crystal & symmetry & system & method & remark & result \\
\hline
monoclinic HfO2 & P21/c & Lu on Hf's site next to Si on Hf's site, charge 0, spin 1/2, about C1 symmetry & PBEsol on HSE06 geometries & a lower, rearranged state exists & total net spin on hafnium atoms -0.01 electrons; total net spin on lutetium atoms 0.01 electrons; total net spin on oxygen atoms 1.01 electrons; total net spin on silicon atoms 0.00 electrons \\
hexagonal La$_2$O$_3$ & - & Hf-on-La substitution neighboring an O-site vacancy, defect charge: -2, total spin: 3/2, site: O, coordination: 4 La, mean distance: 2.39 Å, approx. point group: C3v & DD-PBE0 on HSE06 geometries & the ground state is unsure & total net spin on hafnium atoms 0.23 electrons; total net spin on lanthanum atoms 1.82 electrons; total net spin on oxygen atoms 0.95 electrons \\
ordered Hf$_{0.5}$Zr$_{0.5}$O$_2$ & Pc, monoclinic & La-on-Hf substitution neighboring a W-on-Hf substitution, polar orthorhombic phase, Hf/Zr in alternating (001) planes, q = -1, S = 1, approx. C1 symmetry & DD-PBE0 on HSE06 geometries & - & total net spin on hafnium atoms 0.02 electrons; total net spin on lanthanum atoms 0.00 electrons; total net spin on oxygen atoms 0.42 electrons; total net spin on tungsten atoms 1.50 electrons; total net spin on zirconium atoms 0.06 electrons \\